EV93 gives GaB3As3Sb (space group P3m1) a directionally averaged hole effective mass (harmonic mean) of 0.249 mₑ.
r2SCAN+rVV10 gives NiSe6I2 (space group P-1) (remark: doubtful) a directionally averaged hole effective mass (harmonic mean) of 1.214 mₑ.
MGGAC gives Li7RbO4 (space group P-43m) a directionally averaged hole effective mass (harmonic mean) of 2.494 mₑ.
MGGAC predicts that SrInSiH (space group P3m1) has a directionally averaged hole effective mass (harmonic mean) of 0.197 mₑ.
WC gives Al2Ga3TlP6 (space group P3m1) a directionally averaged hole effective mass (harmonic mean) of 0.274 mₑ.
r2SCAN+SOC gives LiSrSF (space group P4/nmm) (remark: doubtful) a directionally averaged hole effective mass (harmonic mean) of 1.082 mₑ.
r2SCAN+SOC gives Zn2Cd2MgPbSe6 (space group Cm) a directionally averaged hole effective mass (harmonic mean) of 1.548 mₑ.
HSE06 gives La2AlGaO6 (space group R-3) (remark: doubtful) a directionally averaged hole effective mass (harmonic mean) of 1.562 mₑ.